DFT results

LDA predicts that GeSn3S7Se (space group P3m1) has a calculated smallest direct gap of 0.674 eV.

HSE06 predicts that Li2O (space group P4_2/mnm) (+2% biaxial strain parallel to (001)) has a calculated smallest direct gap of 4.877 eV.